Simulation summary

Crystal & Space group & Case & Theory & Remark & Result \\
\hline
CoZn$_{5}$Hf$_{6}$N$_{2}$ & No. 166 & two widely spaced dopants & LDA & - & density of states within about 0.4 eV of the Fermi level 0.563 states/eV per atom \\
MnB2 & P6/mmm & W substituting for Mn, 1 in 8 & r2SCAN & not the ground state & density of states within about 0.4 eV of the Fermi level 0.339 states/eV per atom; spin polarisation near the Fermi level 43.00 %; net spin moment of the cell 22.26 μB; largest spin moment on one atom 3.323 μB \\
ZnCo$_{2}$Y$_{2}$ & No. 127 & Li-on-Zn substitution (Li$_{Zn}$), substituted fraction x = 1/6 & HISS & doubtful: it relaxed to a cell whose proportions differ from the given one's by over 8% & density of states within about 0.4 eV of the Fermi level 0.406 states/eV per atom; spin polarisation near the Fermi level 3.57 %; net spin moment of the cell 10.65 μB; largest spin moment on one atom 1.822 μB \\
Ba3Pt7Ga2 & C2/m & Al substituting for Pt (6-fold site), 1 in 21 & r2SCAN & - & density of states within about 0.4 eV of the Fermi level 0.355 states/eV per atom \\